DFT results

At the r2SCAN meta-GGA level, CHfSbZr [P-6m2] shows a Hf 5d partial density of states at the Fermi level per eV per Hf atom of 0.51, a Zr 4d partial density of states at the Fermi level per eV per Zr atom of 0.57, a C 2p partial density of states at the Fermi level per eV per C atom of 0.097, a Sb 5s partial density of states at the Fermi level per eV per Sb atom of 0.024 and a Sb 5p partial density of states at the Fermi level per eV per Sb atom of 0.56. At the r2SCAN meta-GGA level, Pr3Zn11 [Immm] shows an ωp of 3.32 eV, a vF,rms of 4.27 ×10⁵ m/s, a ρ·λ of 22.0 ×10⁻¹⁶ Ω m², a minimum plasma frequency of 2.68 eV, a largest principal plasma frequency of 4.06 eV and a figure of merit ρλ along the optimal transport axis of 15.2 ×10⁻¹⁶ Ω m². At the r2SCAN meta-GGA level, F6InScZn [P312] shows a zz component of the Zn electric-field-gradient tensor in its principal axis system of 0.85 ×10²¹ V/m², a Zn quadrupolar asymmetry parameter ηQ of 0.00, an abs(CQ) for Zn of 2.49 MHz, a highest zero-field quadrupole resonance frequency of the Zn nuclei of 0.748 MHz, a zz component of the Sc electric-field-gradient tensor in its principal axis system of 1.24 ×10²¹ V/m² and a Sc quadrupolar asymmetry parameter ηQ of 0.00. According to r2SCAN meta-GGA, CaGePd2Si [P4/nmm] has a V/N of 18 A^3/atom. According to r2SCAN meta-GGA, InNi4Sn6 [I-42m] has a Ni 3d electron count per atom (filled states) of 9.0, an occupied Ni 3d band center relative to the Fermi level of -2.34 eV, an In 5s electron count per atom (filled states) of 1.4, an occupied In 5s band center relative to the Fermi level of -4.61 eV, an In 5p electron count per atom (filled states) of 1.8 and an occupied In 5p band center relative to the Fermi level of -4.59 eV. At the r²SCAN+U level, Co2F7KRb2 [Imm2] shows a V/N of 15 A^3/atom. At the r2SCAN meta-GGA level, AuRhV2 [P4/mmm] shows a first-neighbor distance r(Rh–Au) of 2.72 angstrom and a NN V–V separation of 2.72 angstrom. According to r2SCAN meta-GGA, K3PbCu2F9 [P-3m1] has a magnetic moment of 0.1 Bohr magnetons per atom. At the r2SCAN meta-GGA level, Ni12SbTi3 [P4/mmm] shows a width of the photon-energy range with hyperbolic dispersion of 0.00 eV and an absorptive part ε2 of the interband dielectric function averaged from 800 to 2500 nm of 45. According to r2SCAN meta-GGA, Mn4Pd4Pt5 [I4/m] has a DOS(EF) of 0.55 per eV per atom. According to r2SCAN meta-GGA, Ag3Sc2Y3 [Immm] has an interband imaginary permittivity ε″ at 3 eV of 6.5 and an interband imaginary permittivity ε″ at 5 eV of 4.7. According to r2SCAN meta-GGA, GeMnY [P4/nmm] has a formation enthalpy of -0.7 eV per atom. According to r2SCAN meta-GGA, As2Cr2Eu [I4/mmm] has a Eu 5d electron count per atom (filled states) of 1.6, a Eu 4f electron count per atom (filled states) of 6.8, an occupied Eu 4f band center relative to the Fermi level of -0.46 eV, a Cr 3d electron count per atom (filled states) of 5.0, an occupied Cr 3d band center relative to the Fermi level of -2.01 eV and an As 4s electron count per atom (filled states) of 1.5. According to r2SCAN meta-GGA, NaCl-type thorium monophosphide (remark: metallic, and in good metals electrons carry most of the heat) has an electronic thermal conductivity LσT at 300 K (Wiedemann–Franz) of 52 W m⁻¹ K⁻¹, a B/G ratio of 2.02, a longitudinal elastic wave velocity (vl) of 4.73 km/s, a shear sound velocity of 2.58 km/s, an average sound velocity of 2.88 km/s, a Debye temperature (ΘD) of 292 K and a minimum phonon thermal conductivity of 0.64 W m⁻¹ K⁻¹. According to r2SCAN meta-GGA, silver hexafluoroarsenate(V) [P-31c] has a formation enthalpy of -2.1 eV per atom. At the r2SCAN meta-GGA level, U6Co12Ge4C [Im-3m] shows a first-neighbor distance r(U–C) of 2.47 angstrom and a first-neighbor distance r(Co–Ge) of 2.50 angstrom. According to r²SCAN+rVV10, CdBiSb [P1] has an unscreened intraband plasma energy of 5.67 eV, a minimum unscreened plasma energy over polarizations of 3.96 eV, a lowest plasmon excitation energy of 12.78 eV, a negative of the ratio of the real to the imaginary part of the permittivity at 633 nm of 0.80, a solar absorptance of an opaque sample of 25 % and a visible transmittance T_vis at a film thickness of 10 nm of 17 %. According to r2SCAN meta-GGA, Ag2GeK2S4 [Fddd] has an energy spacing of the two uppermost valence bands of 0.13 eV. According to r²SCAN+U, CoCuF4 [Cmmm] has a magnetization of 0.34 T. At the r²SCAN+rVV10 level, C5H5ClCuN3O2 [P21/c] shows a linear pressure coefficient of Eg of -1.4 meV/GPa, a computed band gap volume deformation potential of 0.02 eV, a computed slope of the minimum direct gap vs. ln(V/V0) of -0.17 eV and a bulk modulus (K) of 18.1 GPa. According to r2SCAN meta-GGA, Hf6RuTe2 [P-62m] has a DOS(EF) of 0.50 per eV per atom. At the r2SCAN meta-GGA level, Ga3Ru2Sr2 [C2/m] shows a Sr 4d partial density of states at the Fermi level per eV per Sr atom of 0.28, a Ru 4d partial density of states at the Fermi level per eV per Ru atom of 1.01, a Ga 4s partial density of states at the Fermi level per eV per Ga atom of 0.032 and a Ga 4p partial density of states at the Fermi level per eV per Ga atom of 0.33. At the r²SCAN+rVV10 level, AgBr8Ga2Rb [P-3] shows an energy spacing of the two uppermost valence bands of 0.00 eV. At the r2SCAN meta-GGA level, B10Dy3Ni19 [C2/m] shows an average net Bader charge per Dy atom of 1.64 e, an average net Bader charge per Ni atom of -0.09 e and an average net Bader charge per B atom of -0.32 e.